First-principles data

At the r²SCAN level, the (10-10) surface of In3Rh2Ti3 (P-62m) (top layer a half layer of TiIn, then In) shows a surface energy of 1.49 J/m2.